First-principles data

Formula & Case & Theory & Remark & Amount fraction at the temperature at which the equilibrium vapour pressure is 1 Torr \\
\hline
gaseous Hg2I4 in the saturated vapor over solid HgI2 & layered, space group P42/nmc, Z = 8 per primitive cell & r2SCAN+rVV10//rev-vdW-DF2 & the same calculation in rev-vdW-DF2 missed its lab check on differences between like compounds; melting and decomposition are ignored & 9.5e-05 \\